Calculated properties

## tetragonal B1 Ni2 (space group I4/mcm, tetragonal), P replacing B, 1-in-8 replacement
PET-OMAD-S (machine-learned potential) results
substitution energy: -0.11 eV

## rhombohedral Al1 Bi2 Fe1 O6 (space group R3, rhombohedral), Sn replacing Bi (site 2 of 2), 1-in-6 replacement
DFT-PBE results
remark: doubtful
substitution energy: -0.03 eV

## 4H-SiC, Al replacing Si (site 1 of 2), 1-in-16 replacement
DFT-PBEsol results
substitution energy: 1.78 eV

## TiPb2S6 (space group P-3m1), Ga substituting for Pb, 1 in 8
DFT (LDA) results
remark: doubtful: it includes the strain energy of another functional's geometry
substitution energy: -0.95 eV

## rhombohedral Au1 Cu1 Sn2 (space group R3, rhombohedral), Zn replacing Au (site 1 of 3), 1-in-6 replacement
PET-MAD-S 1.6 (machine-learned potential) results
substitution energy: 0.33 eV

## 1T-PtSe2 (space group P-3m1), P substituting for Se, 1 in 18
SevenNet-0 (machine-learned potential) results
remark: doubtful: it includes the strain energy of another functional's geometry
substitution energy: 0.28 eV

## trigonal Mo1 Pt1 Se3 Te1 (space group P3m1, trigonal), Bi replacing Te, 1-in-4 replacement
rev-vdW-DF2 results
substitution energy: 0.98 eV

## trigonal Se3 Ta2 Te1 (space group P3m1, trigonal), Bi replacing Se (site 2 of 6), 1-in-18 replacement
PBE+D3(BJ) results
substitution energy: 1.72 eV